crystal	symmetry	case	theory	remark	result	experiment
Ba3V2O8 (barium vanadium oxide)	R-3m, no. 166	-	DFT (r2SCAN)	-	self-trapped hole (STH) binding energy 0.58 eV; self-trapped hole level depth 1.49 eV	-
V2CP2	P63/mmc, no. 194	(0001) face	DFT (PBEsol)	-	surface energy γ 1.11 J/m^2	-
Y-Ir-Ga compound Y2Ir6Ga9	P6/mmm, no. 191	-	DFT (r2SCAN)	-	heat of formation -0.51 eV/atom	-
Na2ZnSiSe3S	Pc, no. 7	-	r2SCAN+rVV10	-	volume per atom 23.9 Å³/atom	-
NaCa3AlAs2Se2	P21/c	-	r2SCAN+rVV10	-	total magnetic moment per atom 0.00 μ_B/atom	-
Cs2MgGeSe4	P42/nnm, no. 134	-	HSE06+D3	-	volume per atom 29.3 Å³/atom	-
SC16 GaAs	-	-	hybrid DFT (HSE06)	-	theoretical band-gap energy 0.00 eV	GaAs (F-43m): band gap 1.5 eV (300 K)
K2ZnSnO3 (potassium zinc tin oxide)	P213, no. 198	-	the study of doping limits (r2SCAN, against HSE06's band edges)	-	E_CBM − E_pin for n-type doping 0.82 eV	-
Pd3B	Pnma	(001) surface	DFT (r2SCAN)	-	adsorption energy of intact CO2 (r²SCAN) -0.19 eV	-
Cu3Sc5In2S10	P2/m	-	r2SCAN+rVV10	-	heat of formation -1.51 eV/atom	-
Li3LaAs2 (lithium lanthanum arsenide)	R-3m, no. 166	(0001) face	DFT (r2SCAN)	-	surface energy γ 0.10 J/m^2	-
Ba-Sn compound BaSn3	P63/mmc, no. 194	(0001) face	r2SCAN+rVV10	-	surface energy γ 0.50 J/m^2	-
AgGaP2S6	P312, no. 149	-	r2SCAN+rVV10	-	ρ 3.51 g cm⁻³; energy above the lowest-energy combination of other phases 18 meV/atom; cohesive energy (E_coh) 3.57 eV/atom	-
Y-Ir-Sn compound YIr3Sn2	R3m, no. 160	-	DFT (r2SCAN)	-	heat of formation -0.43 eV/atom	-
Be2Al5Si2As9	C2, no. 5	gallium-for-silicon substitution (Ga_Si)	the study of a defect (r2SCAN, against HSE06's band edges)	-	defect formation energy E_f (EF at midgap, most favorable chemical potentials) -1.11 eV	-
NaNi2ScO6 (sodium nickel scandium oxide)	C2/m, no. 12	-	r2SCAN+U+rVV10	-	modulus of rigidity 35 GPa; modulus of elasticity 89 GPa	-
Mn3SnN antiperovskite	-	-	DFT (r2SCAN)	the magnetic order is undecided	total magnetic moment per atom 0.00 μ_B/atom	saturation moment per atom 0.396 μB (perovskite, ferromagnetic, per Mn atom)
Ta2O5	P2/m	-	DFT (r2SCAN)	-	heat of formation -3.06 eV/atom	Ta2O5 (phase not stated): formation enthalpy -2050 kJ/mol, or -3.035 eV/atom (298 K)
KNb2Cl9 (potassium niobium chloride)	P63/mmc, no. 194	-	r2SCAN+rVV10	-	heat of formation -1.70 eV/atom	-
Ca7Bi2S10 (calcium bismuth sulfide)	P-1, no. 2	-	DFT (r2SCAN)	-	ρ 3.63 g cm⁻³; energy above the lowest-energy combination of other phases 49 meV/atom; cohesive energy (E_coh) 4.44 eV/atom	-
Cd2SnGeP4	I-4, no. 82	neutral vacant cadmium site (Va_Cd)	DFT (r2SCAN)	-	vacancy-induced Δμ_tot 0.00 μB	-
TiNb3SiS4	I4/mcm, no. 140	-	DFT (r2SCAN)	the magnetic order is undecided	largest atomic magnetic moment 0.19 μB; magnetization 0.03 T; absolute value of the spin polarization at EF 44 %	-
Ca3ScAlSiS8	P21/m, no. 11	-	hybrid DFT (HSE06)	-	theoretical band-gap energy 3.38 eV	-
GaTe (gallium telluride)	P-3m1, no. 164	-	DD-r2SCANH with spin-orbit coupling	-	lowest direct band-to-band transition energy minus band gap in DD-r2SCANH 0.19 eV	-